Simulation summary

cubic InP in No. 216, C at an interstitial site, neutral defect with 2 unpaired electrons, concentration 1 × 10²⁰ cm⁻³ / HSE06 (partly with r2SCAN force constants) + T-matrix and Boltzmann transport (remark: the same calculation in r2SCAN missed its lab check; leaves out scattering by the defect's spin or reorientation; rough, as an atom is too loosely held to be harmonic) / avg. phonon-defect relaxation rate 1/τ_def (f = 0.5 THz) 0.090 ns⁻¹ / avg. phonon-defect relaxation rate 1/τ_def (f = 1 THz) 2.5 ns⁻¹ / avg. phonon-defect relaxation rate 1/τ_def (f = 1.5 THz) 64 ns⁻¹ / avg. phonon-defect relaxation rate 1/τ_def (f = 2 THz) 48 ns⁻¹ / avg. phonon-defect relaxation rate 1/τ_def (f = 3 THz) 42 ns⁻¹
alpha-Ga2O3, S at the O position, neutral defects at 1e20 cm⁻³ / HSE06 (partly with r2SCAN force constants) + T-matrix and Boltzmann transport (remark: the same calculation in r2SCAN missed its lab check) / avg. phonon-defect relaxation rate 1/τ_def (f = 1.5 THz) 1.4 ns⁻¹ / avg. phonon-defect relaxation rate 1/τ_def (f = 2 THz) 5.8 ns⁻¹ / avg. phonon-defect relaxation rate 1/τ_def (f = 3 THz) 110 ns⁻¹ / avg. phonon-defect relaxation rate 1/τ_def (f = 4 THz) 89 ns⁻¹ / avg. phonon-defect relaxation rate 1/τ_def (f = 6 THz) 80 ns⁻¹ / avg. phonon-defect relaxation rate 1/τ_def (f = 8 THz) 130 ns⁻¹
4H-SiC, Ba at the C position, 4H, C(h) site, charge state +2, 2 unpaired electrons, free-carrier scattering neglected, defect concentration 1×10²⁰ cm⁻³ / PBEsol (partly with r2SCAN force constants) + T-matrix and Boltzmann transport (remark: the same calculation in r2SCAN missed its lab check on dopants that give free carriers; the defect's scattering is probably a little low; leaves out scattering by the defect's spin or reorientation; from a small supercell, whose images affect the defect strongly; sensitive to a small gap between the defect's levels) / avg. phonon-defect relaxation rate 1/τ_def (f = 2 THz) 150 ns⁻¹ / avg. phonon-defect relaxation rate 1/τ_def (f = 3 THz) 53 ns⁻¹ / avg. phonon-defect relaxation rate 1/τ_def (f = 4 THz) 26 ns⁻¹ / avg. phonon-defect relaxation rate 1/τ_def (f = 6 THz) 62 ns⁻¹ / avg. phonon-defect relaxation rate 1/τ_def (f = 8 THz) 160 ns⁻¹ / avg. phonon-defect relaxation rate 1/τ_def (f = 12 THz) 180 ns⁻¹
ZnInGaO4 in No. 160, vanadium at the In position, ordered configuration, +1 charge state, spin moment 1 μ_B, carrier scattering excluded, defect density 1e20 cm⁻³ / PBEsol (partly with r2SCAN force constants) + T-matrix and Boltzmann transport (remark: the same calculation in r2SCAN missed its lab check on dopants that give free carriers; the defect's scattering is probably a little low; leaves out scattering by the defect's spin or reorientation; the change in the bonds probably reaches beyond the atoms calculated; the real, disordered material conducts heat much less well; sensitive to a small gap between the defect's levels) / avg. phonon-defect relaxation rate 1/τ_def (f = 0.5 THz) 0.026 ns⁻¹ / avg. phonon-defect relaxation rate 1/τ_def (f = 1 THz) 0.41 ns⁻¹ / avg. phonon-defect relaxation rate 1/τ_def (f = 1.5 THz) 2.3 ns⁻¹ / avg. phonon-defect relaxation rate 1/τ_def (f = 2 THz) 15 ns⁻¹ / avg. phonon-defect relaxation rate 1/τ_def (f = 3 THz) 40 ns⁻¹ / avg. phonon-defect relaxation rate 1/τ_def (f = 4 THz) 54 ns⁻¹
wurtzite AlN, Fe at the Al position, charge state +2, 3 unpaired electrons, free-carrier scattering neglected, defect concentration 1 × 10²⁰ cm⁻³ / r2SCAN + T-matrix and Boltzmann transport (remark: this method missed its lab check on dopants that give free carriers; the defect's scattering is probably a little low; leaves out scattering by the defect's spin or reorientation; rough, as its electronic state depends on the k-points; the force constants are rough) / avg. phonon-defect relaxation rate 1/τ_def (f = 2 THz) 2.6 ns⁻¹ / avg. phonon-defect relaxation rate 1/τ_def (f = 3 THz) 17 ns⁻¹ / avg. phonon-defect relaxation rate 1/τ_def (f = 4 THz) 68 ns⁻¹ / avg. phonon-defect relaxation rate 1/τ_def (f = 6 THz) 190 ns⁻¹ / avg. phonon-defect relaxation rate 1/τ_def (f = 8 THz) 120 ns⁻¹ / avg. phonon-defect relaxation rate 1/τ_def (f = 12 THz) 180 ns⁻¹
ZnTe in F-43m, H on Te's site, charge +1, H relaxed off the site, like an interstitial beside a vacancy, no free-carrier scattering, 1e20 defects/cm³ / PBEsol (partly with r2SCAN force constants) + T-matrix and Boltzmann transport (remark: the same calculation in r2SCAN missed its lab check on dopants that give free carriers; the defect's scattering is probably a little low) / avg. phonon-defect relaxation rate 1/τ_def (f = 0.5 THz) 0.84 ns⁻¹ / avg. phonon-defect relaxation rate 1/τ_def (f = 1 THz) 30 ns⁻¹ / avg. phonon-defect relaxation rate 1/τ_def (f = 1.5 THz) 72 ns⁻¹ / avg. phonon-defect relaxation rate 1/τ_def (f = 2 THz) 79 ns⁻¹
zincblende BAs, Cl at an interstitial site, +1 charge state, 1 × 10²⁰ defects per cm³, excluding phonon scattering by free carriers / PBEsol (partly with r2SCAN force constants) + T-matrix and Boltzmann transport (remark: the same calculation in r2SCAN missed its lab check on dopants that give free carriers; from a small supercell, whose images affect the defect strongly; rough, as an atom is too loosely held to be harmonic) / avg. phonon-defect relaxation rate 1/τ_def (f = 1.5 THz) 7.9 ns⁻¹ / avg. phonon-defect relaxation rate 1/τ_def (f = 2 THz) 8.0 ns⁻¹ / avg. phonon-defect relaxation rate 1/τ_def (f = 3 THz) 8.1 ns⁻¹ / avg. phonon-defect relaxation rate 1/τ_def (f = 4 THz) 67 ns⁻¹ / avg. phonon-defect relaxation rate 1/τ_def (f = 6 THz) 65 ns⁻¹ / avg. phonon-defect relaxation rate 1/τ_def (f = 8 THz) 64 ns⁻¹
wurtzite ZnO, Pd at the Zn position, charge state +1, 3 unpaired electrons, free-carrier scattering neglected, defect concentration 1 × 10²⁰ cm⁻³ / r2SCAN + T-matrix and Boltzmann transport (remark: this method missed its lab check on dopants that give free carriers; the defect's scattering is probably a little low; leaves out scattering by the defect's spin or reorientation) / avg. phonon-defect relaxation rate 1/τ_def (f = 1.5 THz) 8.4 ns⁻¹ / avg. phonon-defect relaxation rate 1/τ_def (f = 2 THz) 100 ns⁻¹ / avg. phonon-defect relaxation rate 1/τ_def (f = 3 THz) 40 ns⁻¹ / avg. phonon-defect relaxation rate 1/τ_def (f = 4 THz) 39 ns⁻¹
zincblende Ge0.5Si0.5, Au at an interstitial site, modeled as ordered, q = +1 defects at 1E20/cm³, no phonon scattering by electrons or holes / HSE06 (partly with r2SCAN force constants) + T-matrix and Boltzmann transport (remark: the same calculation in r2SCAN missed its lab check on dopants that give free carriers; the real, disordered material conducts heat much less well; rough, as an atom is too loosely held to be harmonic) / avg. phonon-defect relaxation rate 1/τ_def (f = 0.5 THz) 0.12 ns⁻¹ / avg. phonon-defect relaxation rate 1/τ_def (f = 1 THz) 3.1 ns⁻¹ / avg. phonon-defect relaxation rate 1/τ_def (f = 1.5 THz) 43 ns⁻¹ / avg. phonon-defect relaxation rate 1/τ_def (f = 2 THz) 170 ns⁻¹ / avg. phonon-defect relaxation rate 1/τ_def (f = 3 THz) 91 ns⁻¹ / avg. phonon-defect relaxation rate 1/τ_def (f = 4 THz) 100 ns⁻¹
AlSb in No. 216, Mo at the Al position, charge state +1, 2 unpaired electrons, free-carrier scattering neglected, defect concentration 1 × 10²⁰ cm⁻³ / PBEsol (partly with r2SCAN force constants) + T-matrix and Boltzmann transport (remark: the same calculation in r2SCAN missed its lab check on dopants that give free carriers; the defect's scattering is probably a little low; leaves out scattering by the defect's spin or reorientation) / avg. phonon-defect relaxation rate 1/τ_def (f = 0.5 THz) 0.12 ns⁻¹ / avg. phonon-defect relaxation rate 1/τ_def (f = 1 THz) 2.8 ns⁻¹ / avg. phonon-defect relaxation rate 1/τ_def (f = 1.5 THz) 73 ns⁻¹ / avg. phonon-defect relaxation rate 1/τ_def (f = 2 THz) 53 ns⁻¹ / avg. phonon-defect relaxation rate 1/τ_def (f = 3 THz) 18 ns⁻¹
cubic In2O3, Co at the In position, In site with S6 point symmetry, q = +1, N_unpaired = 1, no scattering by free carriers, 1×10²⁰ defects per cm³ / HSE06 (partly with r2SCAN force constants) + T-matrix and Boltzmann transport (remark: the same calculation in r2SCAN missed its lab check on dopants that give free carriers; the defect's scattering is probably a little low; leaves out scattering by the defect's spin or reorientation; the change in the bonds probably reaches beyond the atoms calculated) / avg. phonon-defect relaxation rate 1/τ_def (f = 0.5 THz) 0.012 ns⁻¹ / avg. phonon-defect relaxation rate 1/τ_def (f = 1 THz) 0.18 ns⁻¹ / avg. phonon-defect relaxation rate 1/τ_def (f = 1.5 THz) 0.88 ns⁻¹ / avg. phonon-defect relaxation rate 1/τ_def (f = 2 THz) 3.0 ns⁻¹ / avg. phonon-defect relaxation rate 1/τ_def (f = 3 THz) 27 ns⁻¹ / avg. phonon-defect relaxation rate 1/τ_def (f = 4 THz) 50 ns⁻¹
monoclinic ZrO2 in No. 14, H at the O position, 3-fold O site, q = -1, 1e20 cm⁻³ defects, no phonon-carrier scattering / r2SCAN + T-matrix and Boltzmann transport (remark: this method missed its lab check on dopants that give free carriers; the defect's scattering is probably a little low; the change in the bonds probably reaches beyond the atoms calculated; the host's anharmonic force constants fit less well than usual; sensitive to a small gap between the defect's levels) / avg. phonon-defect relaxation rate 1/τ_def (f = 1.5 THz) 2.5 ns⁻¹ / avg. phonon-defect relaxation rate 1/τ_def (f = 2 THz) 8.7 ns⁻¹ / avg. phonon-defect relaxation rate 1/τ_def (f = 3 THz) 67 ns⁻¹ / avg. phonon-defect relaxation rate 1/τ_def (f = 4 THz) 100 ns⁻¹ / avg. phonon-defect relaxation rate 1/τ_def (f = 6 THz) 100 ns⁻¹ / avg. phonon-defect relaxation rate 1/τ_def (f = 8 THz) 110 ns⁻¹